At the WC level, MnCo (P4/mmm) (remark: not the ground state; doubtful: it includes the strain energy of another functional's geometry) shows a total energy with respect to the CsCl structure type of 20.10 meV per atom. At the r²SCAN-L level, Al1 Ni1 (P213) (remark: doubtful: it includes the strain energy of another functional's geometry) shows a total energy with respect to the CsCl structure type of 28.03 meV per atom. According to DFT-LDA, Ni1 V1 (Amm2) (remark: doubtful: it includes the strain energy of another functional's geometry) has a total energy with respect to the CsCl structure type of -198.0 meV per atom. According to MS2, CsCl-type VRu (P4/mmm starting geometry) (remark: doubtful: it includes the strain energy of another functional's geometry) has a total energy with respect to the CsCl structure type of -0.010 meV per atom.